Computed values

| formula | system | functional | remark | result |
|---|---|---|---|---|
| SiO2 layer on the (1-100) surface of GaN | Si atom (bonded to 1 H at 1.44 Å and 3 O at 1.59 to 1.60 Å; bonded to the added H; 1.9 Å into the amorphous SiO2 from the interface) at an N vacancy with added 2 H (charge 0; spin moment 1 μB; 0.3 Å into the amorphous SiO2 from the interface) in a stack | PBEsol ΔSCF on HSE06 geometries | atoms' shifts narrowly missed their lab check; one small model of the interface; the mean of any spin-split line; atoms move off their sites; a lower structure may be missing; the frozen core made Si's shifts 12% too large in test molecules | Si 2p core-level shift relative to the same atom in the defect-free structure -0.27 eV |
| SiO2-on-silicon system with (110) substrate orientation | Si atom (bonded to 1 O at 1.61 Å and 3 Si at 2.33 Å; bonded to the added O; 6.4 Å into the Si from the interface) at interstitial O (charge 0; 7.9 Å into the Si from the interface) in a stack | r2SCAN ΔSCF on HSE06 geometries | atoms' shifts narrowly missed their lab check; one small model of the interface; the frozen core made Si's shifts 12% too large in test molecules | Si 2p CLS vs. the average BE inside defect-free Si 0.61 eV |
| m-HfO2(001)/a-SiO2 heterostructure | Si atom (bonded to 4 O at 1.62 to 1.67 Å; 5.1 Å from the defect's centre; 0.6 Å into the amorphous SiO2 from the interface) at interstitial H (charge +1; 0.6 Å into the amorphous SiO2 from the interface) in a stack | HSE06 ΔSCF | atoms' shifts narrowly missed their lab check; one small model of the interface; the frozen core made Si's shifts 12% too large in test molecules | EB − ⟨EB⟩ for Si 2p (average taken inside the amorphous SiO2 without the defect) 0.18 eV |
| pseudomorphic Si0.5Ge0.5 on Si(001) | Si atom (bonded to 1 H at 1.65 Å, 3 Si at 2.32 to 2.34 Å and 1 Ge at 2.58 Å; bonded to the added H; 6.6 Å into the Si0.5Ge0.5 from the interface) at interstitial H (charge -1; 7.5 Å into the Si0.5Ge0.5 from the interface) in a stack | PBEsol ΔSCF on HSE06 geometries | atoms' shifts narrowly missed their lab check; one small model of the interface; the frozen core made Si's shifts 12% too large in test molecules | Si 2p binding energy shift referenced to the average in the interior of defect-free Si0.5Ge0.5 -0.42 eV; Si 2p binding energy shift due to initial-state effects, relative to the line averaged over the Si0.5Ge0.5 interior before the defect is introduced -0.48 eV; Si 2p core-level shift due to final-state screening, measured from the interior average of the Si0.5Ge0.5 with the defect absent 0.06 eV |
| SiO2/strained-Si0.75Ge0.25(001) (in-plane lattice constant of Si) | Si atom (bonded to 3 Si at 2.33 to 2.34 Å and 1 Ge at 2.39 Å; 2.9 Å from the defect's centre; 7.8 Å into the Si0.75Ge0.25 from the interface) at interstitial H (charge +1; 8.1 Å into the Si0.75Ge0.25 from the interface) in a stack | HSE06 ΔSCF | atoms' shifts narrowly missed their lab check; one small model of the interface; the alloy is an ordered stand-in; the frozen core made Si's shifts 12% too large in test molecules | Si 2p binding energy shift referenced to the average in the interior of defect-free Si0.75Ge0.25 0.32 eV |
| HfO2/nitrided SiO2 on Si(001) | Si atom (bonded to 1 F at 1.60 Å, 1 O at 1.64 Å and 2 Si at 2.35 Å; bonded to the added F; 0.5 Å into the Si from the Si/SiO2 interface at the channel's lower face) at a Si dangling bond (backed by two Si and one O) with added F (charge 0; 0.2 Å into the amorphous SiO2 from the Si/SiO2 interface at the channel's lower face) in a stack | r2SCAN ΔSCF on HSE06 geometries | atoms' shifts narrowly missed their lab check; one small model of the interface; the frozen core made Si's shifts 12% too large in test molecules | Si 2p CLS vs. the average BE inside defect-free Si 2.11 eV |
| Si4O5N2-on-silicon system with (001) substrate orientation | Si atom (bonded to 3 Si at 2.37 to 2.44 Å; 3.2 Å from the defect's centre; 0.8 Å into the Si from the interface) at an O vacancy with added H (charge -1; 2.1 Å into the amorphous Si4O5N2 from the interface) in a stack | r2SCAN ΔSCF on HSE06 geometries | atoms' shifts narrowly missed their lab check; one small model of the interface; the frozen core made Si's shifts 12% too large in test molecules | Si 2p core-level shift relative to the same atom in the defect-free structure -2.39 eV |
| nitrided SiO2 on the polar faces of 4H-SiC | Si atom (bonded to 1 H at 1.46 Å, 2 O at 1.61 to 1.66 Å and 1 N at 1.73 Å; bonded to the added H; 1.8 Å into the amorphous SiO2 from the interface at the Si face (0001) of 4H-SiC) at an O vacancy with added 2 H (charge +2; 1.3 Å into the amorphous SiO2 from the interface at the Si face (0001) of 4H-SiC) in a stack | r2SCAN ΔSCF on HSE06 geometries | atoms' shifts narrowly missed their lab check; one small model of the interface; the frozen core made Si's shifts 12% too large in test molecules; includes this model's interface dipole | Si 2p binding energy shift with respect to the average in the interior of defect-free 4H-SiC 1.93 eV |
| a-SiO2/a-InGaZnO4 stack (model 2) | Si atom (bonded to 3 O at 1.62 to 1.63 Å and 1 Si at 2.37 Å; 1.2 Å from the defect's centre; 5.2 Å into the amorphous SiO2 from the interface) at an O vacancy (charge 0; 5.7 Å into the amorphous SiO2 from the interface) in a stack | HSE06 ΔSCF | atoms' shifts narrowly missed their lab check; one small model of the interface; the frozen core made Si's shifts 12% too large in test molecules | Si 2p core-level shift relative to the same atom in the defect-free structure -0.66 eV |
| pseudomorphic Si on Si0.75Ge0.25(001) | Si atom (bonded to 4 Si at 2.35 to 2.37 Å; 2.9 Å from the defect's centre; 7.6 Å into the Si0.75Ge0.25 from the interface) at interstitial H (charge -1; 7.7 Å into the Si0.75Ge0.25 from the interface) in a stack | HSE06 ΔSCF | atoms' shifts narrowly missed their lab check; one small model of the interface; the frozen core made Si's shifts 12% too large in test molecules | Si 2p binding energy shift referenced to the average in the interior of defect-free Si0.75Ge0.25 -0.30 eV |
| amorphous SiO2 sandwiched between W(110) electrodes with 1.8 additional O atoms/nm² | Si atom (bonded to 3 O at 1.65 to 1.70 Å and 2 W at 2.61 to 3.08 Å; 1.1 Å from the defect's centre; 2.4 Å into the amorphous SiO2 from the electrode's outer plane) at an O vacancy (1.7 Å into the amorphous SiO2 from the electrode's outer plane) in a stack | LAK ΔSCF on r2SCAN geometries | atoms' shifts narrowly missed their lab check; one small model of the interface; the stack has a lower, rebuilt form; the shift's zero is unsure by a few tenths of an eV; the frozen core made Si's shifts 12% too large in test molecules | shift in the silicon 2p core-electron binding energy from its mean between 3 and 5.5 Å from the metal in defect-free amorphous SiO2 -1.55 eV |
| 4H-silicon carbide | Be–O complex (Be(Si)–O(C)), 4H polytype, charge 0, on the C site with 4 Si at 1.88 to 1.90 Å and the Si site with 4 C at 1.88 to 1.89 Å, atom: Si with 3 C at 1.85 to 1.86 Å and 1 O at 1.86 Å, 1.9 Å from the defect | HSE06 ΔSCF on r2SCAN geometries | such values missed their lab check; the frozen core may make Si's shifts 10 to 20% too large | Si 2p XPS chemical shift vs. the equivalent site in the defect-free crystal 1.16 eV; Si 2p BE shift referenced to the mean over Si sites in the pristine host 1.14 eV |